DFT results

With HSE06 + SOC, we obtain for CB electrons in Ba2Sb2O2Se3 in C2/m a S (300 K, doping 1e+18 cm⁻³) of -565 μV/K, a S (300 K, doping 1e+19 cm⁻³) of -367 μV/K, a S (300 K, doping 1e+20 cm⁻³) of -170 μV/K and a S (300 K, doping 1e+21 cm⁻³) of -11 μV/K.
Calculations on free holes in InP3 in R-3m with r2SCAN + SOC (remark: The undoped crystal's own electrons and holes change the coefficient by 10 μV/K or more up to 10²¹ per cm³ at 300 K, up to 10²¹ at 600 K and up to 10²¹ at 900 K, and the second set's often at heavier doping and lower temperature too. Those values hang on the overlap, and on giving electrons and holes the same relaxation time. r2SCAN can close a real gap. HSE06 gives these bands no gap) yield a S (300 K, doping 1e+18 cm⁻³) of 13 μV/K, a S (300 K, doping 1e+19 cm⁻³) of 13 μV/K, a S (300 K, doping 1e+20 cm⁻³) of 17 μV/K and a S (300 K, doping 1e+21 cm⁻³) of 26 μV/K.
With HSE06 + SOC, we obtain for electrons in LiBNH5 in Pbca a S (300 K, doping 1e+18 cm⁻³) of -425 μV/K, a S (300 K, doping 1e+19 cm⁻³) of -232 μV/K and a S (300 K, doping 1e+20 cm⁻³) of -81 μV/K.
With HSE06 + SOC, we obtain for holes in ZrO2 in P42/nmc a S (300 K, doping 1e+18 cm⁻³) of 770 μV/K, a S (300 K, doping 1e+19 cm⁻³) of 572 μV/K, a S (300 K, doping 1e+20 cm⁻³) of 375 μV/K and a S (300 K, doping 1e+21 cm⁻³) of 187 μV/K.
Calculations on free holes in layered perovskite NaLaTiO4 with r2SCAN + SOC (remark: The holes are so heavy that they may hop rather than move in bands, which the calculation assumes) yield a S (300 K, doping 1e+18 cm⁻³) of 800 μV/K, a S (300 K, doping 1e+19 cm⁻³) of 602 μV/K, a S (300 K, doping 1e+20 cm⁻³) of 404 μV/K and a S (300 K, doping 1e+21 cm⁻³) of 205 μV/K.
With HSE06 + SOC, we obtain for CB electrons in SrCa3O4 in Pm-3m a S (300 K, doping 1e+18 cm⁻³) of -526 μV/K, a S (300 K, doping 1e+19 cm⁻³) of -329 μV/K, a S (300 K, doping 1e+20 cm⁻³) of -149 μV/K and a S (300 K, doping 1e+21 cm⁻³) of -38 μV/K.
With HSE06 + SOC, we obtain for CB electrons in SrB4O7 in Pmn21 a S (300 K, doping 1e+18 cm⁻³) of -511 μV/K, a S (300 K, doping 1e+19 cm⁻³) of -315 μV/K, a S (300 K, doping 1e+20 cm⁻³) of -143 μV/K and a S (300 K, doping 1e+21 cm⁻³) of -41 μV/K.
Calculations on free holes in wadeite (K2ZrSi3O9) with HSE06 + SOC (remark: The holes are so heavy that they may hop rather than move in bands, which the calculation assumes) yield a S (300 K, doping 1e+18 cm⁻³) of 756 μV/K, a S (300 K, doping 1e+19 cm⁻³) of 558 μV/K, a S (300 K, doping 1e+20 cm⁻³) of 360 μV/K and a S (300 K, doping 1e+21 cm⁻³) of 170 μV/K.